1. RbBa2PdH5 (I4/mcm): DFT (r2SCAN) cell volume per atom 19.1 A^3/atom
2. crystal of GaN with magnesium doping of 10^18.5 per cm³, thermally annealed at 800 °C following 1000 °C growth at anion share 0.8 under hydrogen at 10^−1 bar: VASP (PBEsol) (remark: hydrogen from H2 or its compound with the anion, whichever gives it the lower chemical potential) acceptor level measured from the valence-band edge 0.218 eV